Calculated properties

- a free-standing (001) film of 6 cation layers cut from polar orthorhombic (Pca21) Hf0.5Zr0.5O2, polar axis c, Hf and Zr in alternate planes, 1×2 cell, with 2 × (OH⁻ added on the positive face and H⁺ added on the negative face), doped with 2 Nd for Hf and 1 O vacancy per 53 Å² cell, dopants in the outermost cation layer at the polarization's negative face: r²SCAN on r²SCAN+rVV10 geometries (remark: the same calculation in r2SCAN+rVV10 missed its lab check; the doped film is only metastable with the dopants in the middle; includes a rearrangement of a face with the dopants in the middle) segregation energy relative to the film midplane, with E_seg < 0 meaning segregation is favourable -0.584 eV per Nd
- self-supporting (101)-cut sheet of tetragonal anatase (I41/amd) TiO2 made up of 6 layers of cations, unpassivated slab, 2×1 in-plane supercell, 2 Nd in place of Ti and 1 missing O per 39 Å², dopants in the second cation plane: PBEsol on r²SCAN+rVV10 geometries (remark: the same calculation in r2SCAN+rVV10 missed its lab check; includes a move of the O vacancy to the surface) segregation energy relative to the film midplane, with E_seg < 0 meaning segregation is favourable -0.124 eV per Nd